polar orthorhombic (Pca21) HfO2 with Y on 6.25% of the cation sites and Nb on 6.25% of the cation sites, stress-free, one quasi-random Hf28Y2Nb2O64 cell by GGA-PBEsol (remark: not checked against measurements) => arithmetic mean of the Voigt and Reuss bulk moduli 213 GPa, VRH shear modulus 109 GPa